CH3CH2CH2C(a) → CH2CH2CH2C(a) + H(a) on the Ru(0001) facet by harmonic transition-state theory on optB88-vdW//rev-vdW-DF2 (remark: the same calculation in rev-vdW-DF2 missed its lab check on barriers) -> log10 k_fwd (s⁻¹) at 200 °C 5.0, log10 k_fwd (s⁻¹) at 300 °C 6.2, log10 k_fwd (s⁻¹) at 400 °C 7.0, log10 of the reverse rate coefficient in s⁻¹ per surface site at 300 °C, for unit coverages of the reacting species 5.1